First-principles data

diffusion of the pair of substitutional P and a vacancy on Al sites along the Σ3 (112)[1-10] symmetric tilt grain boundary in L12 Al3Sc / DFT-r2SCAN (remark: not checked against measurements) / segregation energy from the same defect in bulk Al3Sc (negative if bound): -1.55 eV